DFT results

NaAlSi (space group P4/nmm, tetragonal), conduction-band electrons by r2SCAN + SOC (remark: The undoped crystal's own electrons and holes change the coefficient by 10 μV/K or more up to 10²⁰ per cm³ at 300 K, up to 10²⁰ at 600 K and up to 10²⁰ at 900 K, and the second set's often at heavier doping and lower temperature too. Those values, of which some even have their sign reversed, hang on the overlap, and on giving electrons and holes the same relaxation time. r2SCAN can close a real gap. HSE06 gives these bands no gap) => 900 K Seebeck coefficient when doped to 1e+18 carriers per cubic centimeter 55 μV/K, 900 K Seebeck coefficient when doped to 1e+19 carriers per cubic centimeter 54 μV/K, 900 K Seebeck coefficient when doped to 1e+20 carriers per cubic centimeter 47 μV/K, 900 K Seebeck coefficient when doped to 1e+21 carriers per cubic centimeter -60 μV/K
Ni3Ga7 (space group Im-3m), holes by r2SCAN + SOC (remark: The undoped crystal's own electrons and holes change the coefficient by 10 μV/K or more up to 10²¹ per cm³ at 300 K, up to 10²¹ at 600 K and up to 10²¹ at 900 K, and the second set's often at heavier doping and lower temperature too. Those values, of which some even have their sign reversed, hang on the overlap, and on giving electrons and holes the same relaxation time. HSE06 gives these bands no gap) => 900 K Seebeck coefficient when doped to 1e+18 carriers per cubic centimeter -10 μV/K, 900 K Seebeck coefficient when doped to 1e+19 carriers per cubic centimeter -10 μV/K, 900 K Seebeck coefficient when doped to 1e+20 carriers per cubic centimeter -11 μV/K, 900 K Seebeck coefficient when doped to 1e+21 carriers per cubic centimeter -13 μV/K
SrMg2O3 (space group Immm, orthorhombic), p-type carriers by HSE06 + SOC => 900 K Seebeck coefficient when doped to 1e+18 carriers per cubic centimeter 746 μV/K, 900 K Seebeck coefficient when doped to 1e+19 carriers per cubic centimeter 549 μV/K, 900 K Seebeck coefficient when doped to 1e+20 carriers per cubic centimeter 357 μV/K, 900 K Seebeck coefficient when doped to 1e+21 carriers per cubic centimeter 205 μV/K
InNb3O9 (space group P2_1, monoclinic), conduction-band electrons by HSE06 + SOC => 900 K Seebeck coefficient when doped to 1e+18 carriers per cubic centimeter -676 μV/K, 900 K Seebeck coefficient when doped to 1e+19 carriers per cubic centimeter -479 μV/K, 900 K Seebeck coefficient when doped to 1e+20 carriers per cubic centimeter -285 μV/K, 900 K Seebeck coefficient when doped to 1e+21 carriers per cubic centimeter -120 μV/K
ilmenite-type CuVO3 (space group R-3), electrons by r2SCAN + SOC (remark: The undoped crystal's own electrons and holes change the coefficient by 10 μV/K or more up to 10¹⁹ per cm³ at 600 K and up to 10²⁰ at 900 K, and the second set's often at heavier doping and lower temperature too. Those values hang on the gap, and on giving electrons and holes the same relaxation time. r2SCAN usually makes a gap too narrow. HSE06 gives these bands a gap of 1.43 eV) => 900 K Seebeck coefficient when doped to 1e+18 carriers per cubic centimeter -110 μV/K, 900 K Seebeck coefficient when doped to 1e+19 carriers per cubic centimeter -142 μV/K, 900 K Seebeck coefficient when doped to 1e+20 carriers per cubic centimeter -330 μV/K, 900 K Seebeck coefficient when doped to 1e+21 carriers per cubic centimeter -280 μV/K
BaGeSi3O9 (space group P-6c2), holes by HSE06 + SOC => 900 K Seebeck coefficient when doped to 1e+18 carriers per cubic centimeter 794 μV/K, 900 K Seebeck coefficient when doped to 1e+19 carriers per cubic centimeter 596 μV/K, 900 K Seebeck coefficient when doped to 1e+20 carriers per cubic centimeter 397 μV/K, 900 K Seebeck coefficient when doped to 1e+21 carriers per cubic centimeter 201 μV/K
LiAs (space group P21/c), electrons by r2SCAN + SOC (remark: The undoped crystal's own electrons and holes change the coefficient by 10 μV/K or more up to 10¹⁸ per cm³ at 600 K and up to 10¹⁹ at 900 K, and the second set's often at heavier doping and lower temperature too. Those values hang on the gap, and on giving electrons and holes the same relaxation time. r2SCAN usually makes a gap too narrow. HSE06 gives these bands a gap of 0.98 eV) => 900 K Seebeck coefficient when doped to 1e+18 carriers per cubic centimeter -60 μV/K, 900 K Seebeck coefficient when doped to 1e+19 carriers per cubic centimeter -412 μV/K, 900 K Seebeck coefficient when doped to 1e+20 carriers per cubic centimeter -265 μV/K, 900 K Seebeck coefficient when doped to 1e+21 carriers per cubic centimeter -116 μV/K
montebrasite (LiAl(PO4)(OH)), conduction-band electrons by HSE06 + SOC => 900 K Seebeck coefficient when doped to 1e+18 carriers per cubic centimeter -549 μV/K, 900 K Seebeck coefficient when doped to 1e+19 carriers per cubic centimeter -352 μV/K, 900 K Seebeck coefficient when doped to 1e+20 carriers per cubic centimeter -168 μV/K